cleavage of Al(CH₃)₂Cl* into Al(CH₃)₂* + Cl* on a RuAl(100) slab terminated by Al and pre-covered by 2.5 acac per nm², 1.61 nm² cell, acac: acetylacetonate
functional: rev-vdW-DF2
remark: the saddle has no imaginary mode on a rigid slab
stretched Al-Cl bond length in the TS geometry (bond breaking): 2.42 Å
q_ads(TS), net Bader charge: -0.28 e
zero-point energy correction to the forward activation energy: 0.01 eV

Al(CH₃CH(CH₂)CH₃)Cl* -> Al(CH₃CH(CH₂)CH₃)* + Cl* on D023-ZrAl₃(110), Al terminated
functional: rev-vdW-DF2
stretched Al-Cl bond length in the TS geometry (bond breaking): 3.19 Å
absolute value of the transition-state imaginary frequency, frozen slab: 42 cm-1
q_ads(TS), net Bader charge: -0.82 e
zero-point energy correction to the forward activation energy: 0.00 eV